DFT results

According to PBEsol+SOC, HfTi2C (Cmmm) has a near-Fermi-level density of states (DOS, window half-width ≈ 0.2 eV) of 0.819 states/eV per atom.

At the DD-r²SCANH+SOC level, CsRbSn₂Br₆ (R32, No. 155) shows a calculated energy band gap of 1.57 eV.

At the r²SCAN level, Mn₆N (P-31m, No. 162) (biaxial ε_∥ = -0.8%, (0001) plane) shows a lowest Γ-point phonon frequency excluding acoustic modes (imaginary reported as negative) of 182.6 cm⁻¹.

According to r²SCAN, Pd₃LiAg₂O₆ (P2/m, No. 10) has a mean atomic volume of 12.6 Å3/atom.